Computed values

DFT-LDA gives CrB-type molybdenum monoboride (under biaxial strain of +1% in the (100) plane, other dimensions fixed) a density of states within about 0.2 eV of the Fermi level of 0.474 states/eV per atom and a mean Fermi velocity of 5.541 10⁵ m/s. GGA-PBEsol gives Cs₃FH₂ (Immm, No. 71) a lowest optical phonon at the zone centre (negative if imaginary) of 38.56 cm⁻¹, an onset of strong absorption (10 per μm) of 3.405 eV, a reflectance at 589 nm of 9.567 %, a refractive index at 589 nm of 1.896, an extinction coefficient at 589 nm of 0.000 and a refractive index at 193 nm of 1.696. GGA-PBEsol predicts that Al₇P₄Sb₃ (R3, No. 146) (-3% equibiaxial strain in (112̄0)) has a hole mass (harmonic mean over directions) of 0.347 m_e, an energy relative to the unstrained cell of 18.98 meV/atom and a mean in-plane stress, positive in tension of -4.280 GPa. HSE gives ordered Mg₀.₅Zn₀.₅LaIn (Immm, No. 71) (remark: without LO-TO splitting) a top optical phonon of 236 cm-1.